compound  case  theory  remark  result
SiH2Cl2 adsorbed on the fluorinated wurtzite ZnO(10-10) surface with a surface F density of 11.9 nm⁻²  coverage 0.75 per nm², reacted: split into SiH2FCl (with F from the surface, unbound) and Cl (on Zn), 1 Si-Cl bond opened  RPBE-D3//r2SCAN+rVV10  not checked against measurements; the surface is metastable, as it has a lower form; other products may be lower  E_ads for reactive adsorption from the gas phase (negative if exothermic) -1.15 eV
the reaction CO2* → CO* + O* on Ir(111) precovered with 9.7 O per nm²  1.03 nm² cell  harmonic transition-state theory on optB88-vdW//rev-vdW-DF2  the same calculation in rev-vdW-DF2 missed its lab check on clean surfaces' barriers; the layer rearranges into a higher form than its reference, and a lower one may exist; the search may have missed a lower arrangement of the layer  lg(k_fwd/s⁻¹) at 200 °C -10.0; lg(k_fwd/s⁻¹) at 300 °C -6.4; lg(k_fwd/s⁻¹) at 400 °C -3.9; log10 kb (s⁻¹ per site, unit coverages) at 300 °C 5.9; log10 of the reactive sticking coefficient at 300 °C, neglecting site blocking by the layer -18.0